First-principles data

Calculations on TiV [Pm-3m] with LDA (remark: doubtful: it includes the strain energy of another functional's geometry) yield a relative total energy (P-6m2 phase taken as zero) of -98.34 meV/atom.
Calculations on B2 CuTi with revTPSS (remark: doubtful: it includes the strain energy of another functional's geometry) yield a relative total energy (P-6m2 phase taken as zero) of -186.6 meV/atom.
Calculations on CoFe [Pm-3m] with r²SCAN yield a relative total energy (P-6m2 phase taken as zero) of -827.1 meV/atom, a ν_VRH of 0.252, an isotropic aggregate V_P of 6.545 km/s, a transverse acoustic velocity v_T in polycrystalline form of 3.767 km/s and a Debye temperature derived from elastic moduli of 551.8 K.
With r²SCAN, we obtain for AlN2Sc [Pna21] a relative total energy (P-6m2 phase taken as zero) of -115.7 meV/atom.
Calculations on AlInN2 [I-42d] with r²SCAN yield a relative total energy (P-6m2 phase taken as zero) of -376.1 meV/atom.
With r²SCAN, we obtain for moissanite-6H (silicon carbide) (P63mc configuration 2 prior to optimization) (remark: doubtful: it includes the strain energy of another functional's geometry) a relative total energy (P-6m2 phase taken as zero) of -509.6 meV/atom.
With LDA, we obtain for B2 TiRh [Pm-3m] (remark: doubtful: it includes the strain energy of another functional's geometry) a relative total energy (P-6m2 phase taken as zero) of -268.8 meV/atom.
With PET-OMAD-S (machine-learned potential), we obtain for gallium(II) sulfide [F-43m] (remark: doubtful: it includes the strain energy of another functional's geometry) a relative total energy (P-6m2 phase taken as zero) of 486.1 meV/atom.